Simulation summary

| compound | space group | system | functional | remark | isotropic ⁶⁹Ga hyperfine coupling a [MHz] | axial ⁶⁹Ga hyperfine coupling b (A∥ = a + 2b) [MHz] |
|---|---|---|---|---|---|---|
| beta-Ga$_2$O$_3$ | - | zirconium atom occupying a gallium lattice site neighboring a beryllium atom occupying a gallium lattice site (Zr$_{Ga}$–Be$_{Ga}$), charge +1, spin 1/2, on the Ga site with 4 O at a mean 1.84 Å and the Ga site with 6 O at a mean 2.00 Å, about C1 symmetry, nucleus: Ga with 4 O at 1.83 to 1.88 Å, 3.35 Å from the atom with the most spin | PBEsol on HSE06 geometries | the isotropic part lacks core polarization | -11.4 | 0.28 |
| wurtzite GaN | - | interstitial nitrogen neighboring a silicon atom occupying a gallium lattice site (N$_{i}$–Si$_{Ga}$), charge +1, spin 1/2, about Cs symmetry, nucleus: Ga with 4 N at 1.93 to 1.95 Å, 4.55 Å from the atom with the most spin, mean of 2 alike | HSE06 | the isotropic part lacks core polarization | 6.50 | 1.44 |
| zinc-blende GaAs | F$\bar{4}$3m, No. 216 | gallium antisite on the arsenic site neighboring a boron atom occupying a gallium lattice site (Ga$_{As}$–B$_{Ga}$), charge -1, spin 1/2, about Cs symmetry, nucleus: Ga with 4 As at 2.46 to 2.47 Å, 6.21 Å from the atom with the most spin, mean of 2 alike | HSE06 | the isotropic part lacks core polarization | 51.8 | 7.28 |
| 3C-GaP | - | sulfur atom occupying a phosphorus lattice site neighboring a sulfur atom occupying a phosphorus lattice site (S$_{P}$–S$_{P}$), charge +1, spin 1/2, about C2v symmetry, nucleus: Ga with 2 P at 2.39 to 2.40 Å and 2 S at 2.53 Å, with the most spin | HSE06 | this charge is never the stable one; the isotropic part lacks core polarization | 3665 | 34.9 |